Within GW (G0W0 from PBEsol), magnesium iodide (MgI2) [#166] is found to have a calculated minimum direct band gap of 5.269 eV.